DFT results

When Ir(EtCp)(CO)2 adsorbed on Ir(111) is calculated with detailed balance with unit sticking on r2SCAN+rVV10//rev-vdW-DF2 (remark: the same calculation in rev-vdW-DF2 missed its lab check on binding energies), the log10 k_des(200 °C) in s⁻¹ is -25.5, the log10 k_des(300 °C) in s⁻¹ is -17.7 and the log10 k_des(400 °C) in s⁻¹ is -12.2. When the reaction Ru(CH3NC(CH3)NCH2)(Me-amd)* → Ru(Me-amd)* + CH3NC(CH3)NCH2* on Ru(0001) (Me-amd: N,N'-dimethylacetamidinate) is calculated with optB88-vdW//rev-vdW-DF2 (remark: the same calculation in rev-vdW-DF2 missed its lab check), the activation energy from the adsorbed reactant is 0.79 eV. When a rhodium interstitial defect (Rh_{i}) in m-hafnium(IV) oxide (charge -1, atom: O with 1 Rh at 2.02 Å and 3 Hf at 2.10 to 2.19 Å, 2.0 Å from the defect) is calculated with r2SCAN ΔSCF (remark: such values missed their lab check), the O 1s XPS chemical shift vs. the equivalent site in the defect-free crystal is 0.23 eV, the O 1s core-level binding energy shift relative to the average over O sites in the perfect crystal is -0.01 eV, the initial-state component of the oxygen 1s XPS chemical shift, referenced to the same crystallographic site in the defect-free host is 0.50 eV and the ΔEB(O 1s) due to final-state effects (vs. the same site in the pristine host) is -0.27 eV. We ran r2SCAN+rVV10 on Ca/Zr co-substituted wurtzite GaN with cation-site fractions of 12.5% Ca and 12.5% Zr (σ = 0, single SQS configuration, Ga36Ca6Zr6N48) and found that its average AIM (Bader) charge of Ga is 1.64 e, its average AIM (Bader) charge of Zr is 2.29 e, its average AIM (Bader) charge of Ca is 1.45 e and its average AIM (Bader) charge of N is -1.69 e. When Si–N bond cleavage by aqueous HF2⁻ in the silicon nitride cluster model Si(OH)F2-NHSiH3 (associative pathway, 3 additional explicit waters, etchant concentration 1 mol/L) is calculated with DLPNO-CCSD(T)/CBS//B3LYP-D4 plus ωB97M-V/SMD solvation (remark: this method missed its lab check), the G_rel of the reactant complex (RC) at 25 °C, with the infinitely separated reactants set to zero is 16.4 kJ/mol, the Gibbs free energy change at 25 °C from the separated reactants to transition state 1 (Si-F bond-forming step) is 25.6 kJ/mol, the G_rel of the 1st intermediate (adduct, T = 25 °C, referenced to separated reactants) is 1.4 kJ/mol, the ΔG of TS2 vs. separated reactants (H transfer, 25 °C) is 6.0 kJ/mol, the relative free energy at 25 °C of the adduct formed as the second intermediate, with the sum of the isolated reactants set to zero is -6.9 kJ/mol and the free energy of the product complex with respect to the isolated reactants at 25 °C is -51.2 kJ/mol. When gaseous Si(O)Me⁺ (singlet, cation of: methyloxosilicon) is calculated with ωB97X-D3(BJ), the d(Si–O) is 1.485 angstrom, the d(Si–C) is 1.822 angstrom and the angle C-Si-O is 180 degrees. When the surface reaction CHCCCHCHC_ads → CCHCHCCC_ads + H_ads on IrAl(110), Al/Ir termination is calculated with optB88-vdW//rev-vdW-DF2 (remark: the same calculation in rev-vdW-DF2 missed its lab check), the activation energy from the adsorbed reactant is 0.90 eV. When an O atom (bonded to 3 In at 2.02 to 2.18 Å) in a-InGaZnO (In:Ga:Zn = 10:1:1) (quenched structure 3, no defects) is calculated with r2SCAN (remark: such values missed their lab check; a learned potential made the glass), the nuclear quadrupole coupling constant C_Q of ¹⁷O is 5.46 MHz and the EFG tensor asymmetry is 0.42. We ran HSE06 on r2SCAN geometries on an O atom (bonded to 1 Ga and 2 Zn; 3.47 Å from the defect) at an O vacancy holding two H (charge +2; as one H on metal and a hydroxyl; the missing O was bonded to 2 Ga and 1 Zn; nearest metals Ga at 1.7 Å, Ga at 2.1 Å, Zn at 2.2 Å, Zn at 3.3 Å and Zn at 3.5 Å) in amorphous gallium zinc oxide with an atomic Ga:Zn ratio of 1:1 (remark: such values missed their lab check; a learned potential made the glass) and found that its nuclear quadrupole coupling constant C_Q of ¹⁷O is 5.66 MHz. When an O atom (bonded to 4 Zn; 3.62 Å from the defect) at an O vacancy holding two H (charge +2; as one H on metal and a hydroxyl; the missing O was bonded to 2 Ga and 1 Zn; nearest metals Ga at 1.8 Å, Zn at 1.9 Å, Ga at 2.0 Å, Ga at 3.2 Å and Ga at 3.4 Å) in amorphous In-Ga-Zn oxide (In:Ga:Zn = 1:1:4) is calculated with r2SCAN (remark: not checked against measurements; a learned potential made the glass; without the cell's charged background, about 0.2 eV higher per unit of positive charge; with the core hole its sign may differ), the O 1s XPS binding energy shift (initial-state approximation) referenced to the mean of all O sites in the defect-free film is 0.18 eV and the O 1s binding energy shift in the initial-state approximation, relative to the same atom without the defect is 0.05 eV. When the reaction Ru(EtCp)2 → C14H17Ru* + H* (by C-H scission; Ru(EtCp)2 = bis(ethylcyclopentadienyl)ruthenium) at a full inhibitor layer of ethanethiol (bound by EtSH → C2H5S* + ½ H2; 6.1 per nm²), less one molecule per cell, on bare Cu(111) (1.48 nm² cell) is calculated with r2SCAN+rVV10 (remark: not checked against measurements), the transition-state energy referenced to the reactants at infinite separation is 0.80 eV, the activation barrier from the adsorbed state is 1.58 eV, the ETS(inhibited) − ETS(uninhibited), each at its best site is 0.84 eV and the reaction energy from the separated reactants to the adsorbed products is 0.15 eV. When the gas-phase dissociation SnCpCl3 → SnCl3 + Cp is calculated with ωB97M-V//ωB97X-D3(BJ) (remark: not checked against measurements), the bond dissociation energy (BDE) at 0 K is 2.20 eV. We ran r2SCAN+rVV10//rev-vdW-DF2 on HCl* → Cl* + H* on I-precovered Rh(111) (6.0 I/nm²) (1.01 nm² of surface per periodic cell) (remark: the same calculation in rev-vdW-DF2 missed its lab check on clean surfaces' barriers; the slab's lower magnetic state isn't used) and found that its activation energy from the adsorbed reactant is 0.08 eV and its transition-state energy relative to the separately adsorbed products is 0.88 eV. When Al(NMe2)3 adsorbed on amorphous SiO2 with 4.1 OH per nm² (associative (non-dissociative) adsorption at 0.69 nm⁻²) is calculated with HSE06-D3//r2SCAN+rVV10 (remark: the same calculation in r2SCAN+rVV10 missed its lab check; one small patch, and a learned potential made the glass; counts from the monomer, though the vapour can be largely dimers; the surface is metastable, as it has a lower form; at best metastable, as a reacted form is lower in r2SCAN+rVV10), the adsorption energy (negative if bound) is -1.49 eV. When (0001)-oriented wurtzite Al0.67Sc0.33N between shorted (111)-oriented aluminum electrodes (8 cation planes thick, ordered alloy with zigzag chains of the rarer cation, fcc Al strained to fit the film, abrupt single-domain model, with 1/3 O added for each outermost cation at its top interface, polarized toward the top interface) is calculated with LDA on r2SCAN+rVV10 geometries (remark: not checked against measurements; an electrode reconstructed), the electric field in the film perpendicular to the interfaces (positive in the polarisation direction) is -0.7 MV/cm. We ran r2SCAN + T-matrix and Boltzmann transport on a phosphorus substitutional on gallium (P_{Ga}) in ZnInGaO4 (IGZO) (R3m, #160) (ordered approximant, net defect charge +2 e, 1×10²⁶ defects/m³, e-ph scattering omitted) (remark: this method missed its lab check on dopants that give free carriers; the defect's scattering is probably a little low; the real, disordered material conducts heat much less well) and found that its mean inverse phonon lifetime at 0.5 THz from defect-induced force-constant changes alone is 0.017 ns⁻¹, its mean inverse phonon lifetime at 1 THz from defect-induced force-constant changes alone is 0.22 ns⁻¹, its mean inverse phonon lifetime at 1.5 THz from defect-induced force-constant changes alone is 1.0 ns⁻¹, its mean inverse phonon lifetime at 2 THz from defect-induced force-constant changes alone is 3.9 ns⁻¹, its mean inverse phonon lifetime at 3 THz from defect-induced force-constant changes alone is 42 ns⁻¹ and its mean inverse phonon lifetime at 4 THz from defect-induced force-constant changes alone is 55 ns⁻¹. When the reaction Ru(EtCp)2 → C14H17Ru* + H* (by C-H scission; Ru(EtCp)2 = bis(ethylcyclopentadienyl)ruthenium) at a full inhibitor layer of 3-hexyne (bound by hexyne → C6H9* + ½ H2; 3.4 per nm²) on bare W(110) (1.48 nm² cell, gas at 10 Pa) is calculated with transition-state theory on optB88-vdW//r2SCAN+rVV10 (remark: not checked against measurements; an unconfirmed saddle; with estimated vibrations), the activation energy of the reaction from the adsorbed state, from the local Arrhenius slope at 250 °C is 1.87 eV, the log10 k_fwd (k_fwd in s⁻¹, adsorbed reactant) at 250 °C is -5.4, the lg(k_rev/s⁻¹), T = 250 °C is 8.0 and the log10 γ (γ = reaction probability per collision) at 250 °C is -15.5. We ran harmonic transition-state theory on r2SCAN+rVV10//rev-vdW-DF2 on the dissociation of adsorbed SiH4 into adsorbed SiH3 and H on O-covered, Si-terminated tetragonal MoSi2(112) (7.3 O nm⁻²) (1.24 nm² of surface per periodic cell) (remark: the same calculation in rev-vdW-DF2 missed its lab check on clean surfaces' barriers; the layer has a lower arrangement that the search missed; the surface itself rearranges; counts from the reactant's rearranged layer; may include a further rebuilding of the surface) and found that its decadic logarithm of the reactive sticking coefficient at 300 °C in the absence of blocking by the layer is -6.6. We ran scalar-relativistic LDA on an isolated neutral As–Ba atom pair (ΔE = E_pair − ΣE_atom, lowest electronic state identified) (remark: not checked against measurements) and found that its E_int at R = 0.3 Å is 10682.9 eV, its E_int at R = 0.35 Å is 7255.8 eV, its E_int at R = 0.4 Å is 5016.6 eV, its E_int at R = 0.45 Å is 3530.0 eV, its E_int at R = 0.5 Å is 2572.1 eV and its E_int at R = 0.6 Å is 1465.0 eV. We ran r2SCAN on HSE06 geometries on a vacancy of Zr in HfZrO4 (Pc) (polar orthorhombic phase, Hf and Zr in alternate (001) planes, charge -1, spin 1/2, about C1 symmetry) (remark: the state is in doubt) and found that its total spin-up minus spin-down population of the Hf atoms is 0.00 electrons, its total spin-up minus spin-down population of the O atoms is 1.00 electrons and its total spin-up minus spin-down population of the Zr atoms is 0.01 electrons. When an isolated pair of neutral P and S atoms (lowest electronic state found, the interaction energy over the bare nuclei's repulsion) is calculated with scalar-relativistic r2SCAN (remark: not checked against measurements), the screening function at an interatomic distance of 0.9 Å is 0.0262, the screening function at an interatomic distance of 1 Å is 0.0193, the screening function at an interatomic distance of 1.1 Å is 0.0134, the screening function at an interatomic distance of 1.2 Å is 0.00856, the screening function at an interatomic distance of 1.3 Å is 0.00486 and the screening function at an interatomic distance of 1.4 Å is 0.00217. When the reaction HexSH → C6H13S* + H* (by S-H scission; HexSH = hexanethiol) on amorphous Al2O3 with 7.2 OH per nm² (1.11 nm² cell) is calculated with r2SCAN+rVV10 (remark: this method missed its lab check on barriers; one patch of a glass that a learned potential made; the slab has a lower form), the transition-state energy referenced to the reactants at infinite separation is -0.39 eV. When the reaction H(g) → H(surface) on initially bare RuAl(110), after adsorbing 1.0 H per nm² (1.00 nm² cell) is calculated with RPBE//r2SCAN+rVV10 (remark: r2SCAN+rVV10 missed its lab check; r2SCAN+rVV10's magnetism here may be an artefact), the mean energy change of the reaction on going from zero to this coverage is -2.80 eV. When the gas-phase reaction HfCl4 + CH3OH → Hf(CH3O)Cl3 + HCl is calculated with transition-state theory with Eckart tunneling on ωB97M-V//ωB97X-D3(BJ) (remark: this method missed its lab check on rates), the log10 of the high-pressure-limit rate constant (cm³ molecule⁻¹ s⁻¹) at 100 °C is -13.8, the log10 of the high-pressure-limit rate constant (cm³ molecule⁻¹ s⁻¹) at 200 °C is -13.8, the log10 of the high-pressure-limit rate constant (cm³ molecule⁻¹ s⁻¹) at 300 °C is -13.7 and the log10 of the high-pressure-limit rate constant (cm³ molecule⁻¹ s⁻¹) at 400 °C is -13.7. We ran PBE0-D3(BJ)//ωB97X-D3(BJ) on gaseous OsS3 (name: osmium trisulfide) (remark: not checked against measurements) and found that its IP_vert is 9.55 eV, its adiabatic ionization potential is 9.30 eV, its EA_v is 2.57 eV, its electron affinity E(optimized neutral) − E(optimized anion) is 2.72 eV and its anion vertical electron detachment energy (VEDE) is 2.80 eV. When the gas-phase dissociative electron attachment e⁻ + GeEt3Cl → GeEt2Cl + C2H5⁻ is calculated with B2GP-PLYP-D3(BJ)//ωB97X-D3(BJ) (remark: not checked against measurements), the minimum energy thermochemically required for the reaction at 0 K is 3.57 eV. We ran r2SCAN on an O atom (bonded to 1 In, 1 Ga and 2 Zn; 3.02 Å from the defect) at an O vacancy holding two H (charge +2; as one H on metal and a hydroxyl; the missing O was bonded to 1 In and 3 Zn; nearest metals Zn at 1.7 Å, Zn at 2.2 Å, Zn at 2.2 Å, In at 2.5 Å and Zn at 3.0 Å) in a-InGaZnO (In:Ga:Zn = 2:1:3) (remark: not checked against measurements; a learned potential made the glass; without the cell's charged background, about 0.2 eV higher per unit of positive charge; with the core hole its sign may differ) and found that its O 1s XPS binding energy shift (initial-state approximation) referenced to the mean of all O sites in the defect-free film is 0.59 eV and its O 1s binding energy shift in the initial-state approximation, relative to the same atom without the defect is 0.11 eV. When solid Ti(C10H11)Cl3 (C10H11 has SMILES c1cc2c([cH-]1)C1CCC2C1) (molecular crystal, space group Pca21, 4 formula units per primitive cell) is calculated with r2SCAN+rVV10//rev-vdW-DF2 (remark: the same calculation in rev-vdW-DF2 missed its lab check on differences between like compounds), the static sublimation energy without vibrational contributions is 114.0 kJ/mol and the heat of sublimation at 298 K (approximated as static energy − 2RT) is 109.0 kJ/mol. We ran optB88-vdW//r2SCAN+rVV10 on the reaction Ru(tmm)(CO)3 → Ru(tmm)(CO)2* + CO* (Ru(tmm)(CO)3 = tricarbonyl(trimethylenemethane)ruthenium) at a full inhibitor layer of acetylacetone (enol) (bound by Hacac → C5H7O2* + H*; 2.6 per nm²) on clean (001) surface of C54-type TiSi2 (cell footprint 1.57 nm²) (remark: not checked against measurements; a higher saddle may lie on the way; from a constrained structure, not a true saddle; the inhibitors move aside, over an unknown barrier; the slab has a lower form) and found that its transition-state energy referenced to the reactants at infinite separation is 1.85 eV, its activation barrier from the adsorbed state is 2.49 eV and its ETS(inhibited) − ETS(uninhibited), each at its best site is 4.03 eV. When an O atom (of a hydroxyl; neighbours Ga at 1.94 Å (which has 5 O), Ga at 1.97 Å (5 O); H at 0.968 Å; 0.97 Å from the defect) at interstitial H (charge +1; as a hydroxyl; nearest metals Ga at 2.4 Å, Ga at 2.5 Å, Ga at 3.0 Å, Ga at 3.3 Å and Ga at 3.4 Å) in amorphous Ga2O3 is calculated with r2SCAN (remark: not checked against measurements; a learned potential made the glass; without the cell's charged background, about 0.2 eV higher per unit of positive charge; with the core hole its sign may differ), the O 1s XPS binding energy shift (initial-state approximation) referenced to the mean of all O sites in the defect-free film is 0.94 eV and the O 1s binding energy shift in the initial-state approximation, relative to the same atom without the defect is 1.39 eV. We ran r2SCAN molecular dynamics on one impact of a neutral 48 eV Ar atom on (0001) face of graphite (incidence: normal, aim offset: 0.1 Å from center of widest top-layer gap, impact parameters: 1.32 Å (C, top) and 1.36 Å (C, top), slab: 0 K, depth origin: highest host atom (negative = above)) (remark: one trajectory, not a mean) and found that its r(projectile–nearest atom) at t = 0.9 fs is 3.43 angstrom, its r(projectile–nearest atom) at t = 5.1 fs is 2.85 angstrom, its r(projectile–nearest atom) at t = 9.5 fs is 2.30 angstrom, its r(projectile–nearest atom) at t = 14.2 fs is 1.87 angstrom, its r(projectile–nearest atom) at t = 16.4 fs is 1.77 angstrom and its r(projectile–nearest atom) at t = 22.6 fs is 1.79 angstrom. When hcp elemental sodium (relaxed using the r2SCAN functional) is calculated with HSE06 + Boltzmann transport with a constant relaxation time (remark: the same calculation in r2SCAN missed its lab check on Hall coefficients for a constant mean free path), the ordinary low-field Hall coefficient RH for B ∥ a at 295 K (negative for electrons) is -2.35 ×10⁻¹⁰ m³/C, the ordinary Hall resistivity per unit field ρH/B at 295 K for weak B along c (negative for electron-like conduction) is -2.36 ×10⁻¹⁰ m³/C and the direction-averaged ordinary low-field Hall coefficient RH at 295 K (negative for electrons) is -2.35 ×10⁻¹⁰ m³/C.